Calculated properties

PBEsol predicts that the Ca2 Pd3 Sb2 (100) surface (C2/m) (9.9 Å thick layer) has a density of electronic states g(E) within roughly 0.2 eV on either side of the Fermi level of 0.541 states/eV per atom.
r²SCAN0 predicts that celestite (SrSO₄) has a calculated widest band gap in the vicinity of the Fermi level of 9.463 eV and a calculated occupied-unoccupied gap of 9.463 eV.
TASK predicts that Mo1 P2 V1 (P3̄m1) has a density of electronic states g(E) within roughly 0.4 eV on either side of the Fermi level of 0.409 states/eV per atom.
vdW-DF-C09 predicts that the Cuᵢ (q = 0) defect in Ba1 O5 Se2 (C2/c) (32-atom supercell) has a M_tot per cell of 1 μ_B and a largest local spin magnetic moment μ_spin of 0.508 μ_B.